{"compound": "hexagonal aluminum diboride", "space_group": "P6/mmm", "system": "-1% axial strain in the [11̄00] direction", "method": "hybrid DFT (HSE06)", "volume [Å³ per atom]": 8.4}
{"compound": "trigonal Cu₇MgS₅Se₃", "space_group": "P3m1", "system": "(0001) plane strained biaxially by +1%", "method": "DFT (r2SCAN)", "volume [Å³ per atom]": 19.1}